First-principles data

YbZnPb, slab model of the (101̄0) surface, thickness t ≈ 8 Å | HSE06 | work function: 4.19 eV
Sc2Ni2In, (100) film, about 7 Å thick (on the ordered crystal's own axes), with Cu for the outermost Ni | vdW-DF2 | work function: 3.30 eV
VWFe₂ (110) (P4/mmm), 3.9 Å thick | r2SCAN (remark: doubtful) | work function: 4.31 eV
YScAgCu (110) (P4mm), 9.5 Å thick | HSE06 | work function: 3.34 eV
V10Mn (C2/m), (001) surface, 4.9 Å film | r2SCAN+rVV10 (remark: doubtful) | work function: 3.93 eV
SrAu5Zn (I-4m2), (100) surface, 7.1 Å film | PBEsol | work function: 4.55 eV
Sc4SbTe3 (I4/mmm), (100) surface, 5.8 Å film | r2SCAN | work function: 3.65 eV
Li₂NbF₆ (101̄1) (P3̄1m), 12.5 Å thick | HSE06 | work function: 4.27 eV
Au₂SnBi (100) (Pmmn), 6.6 Å thick | r2SCAN | work function: 4.49 eV
TiNb₂Ru₃ (101̄0) (P3̄m1), 7.6 Å thick | r2SCAN+SOC | work function: 3.86 eV
LaIrSn₃, slab model of the (100) surface, slab thickness of about 10 Å, indexed in the ordered cell, Sn atoms nearest the surface replaced with Al | BLYP | work function: 3.26 eV
Ta₄Mo, slab model of the (100) surface, approximately 11 Å thick, {210} in cubic notation | HSE06 | work function: 4.03 eV
TaMo6 (R-3m), (10-11) surface, 7.6 Å film | BEEF-vdW | work function: 4.23 eV
Nb2Rh5Pt5 (C2/m), (100) surface, 10.4 Å film | r2SCAN | work function: 4.55 eV
NbIr₃ (101̄0) (P6₃/mmc), 9.6 Å thick | TM | work function: 4.62 eV
TiW₈ (110) (I4/mmm), 6.7 Å thick | PBEsol | work function: 4.99 eV
ZrTi3Te8, As substituting for Te (next to 3 Ti) in a sheet, 1 in 24 | PBEsol (remark: doubtful) | work function: 4.99 eV
Mn₂FePtNi₂ (110) (P4mm), 7.7 Å thick | r2SCAN | work function: 4.57 eV
LaRhPdSi₂ (100) (I4̄m2), 6.2 Å thick | r2SCAN+SOC | work function: 3.79 eV
AuAsTe (Cm), (010) surface, 8.0 Å film | LDA | work function: 4.79 eV
Sc₅Bi₄Se, slab model of the (001) surface, ≈15-Å-thick layer, indices in the ordered crystal's lattice basis | HSE06 (remark: doubtful) | work function: 3.85 eV
FeCoNi₂ (101̄0) (P3̄m1), 8.5 Å thick | r2SCAN | work function: 4.88 eV
Mg₃Pd₂Ag₃ (101̄0) (P6̄2m), 12.6 Å thick | mBEEF | work function: 4.04 eV
Y2Cr2CSi2 (C2/m), (100) surface, 8.5 Å film | r2SCAN | work function: 3.72 eV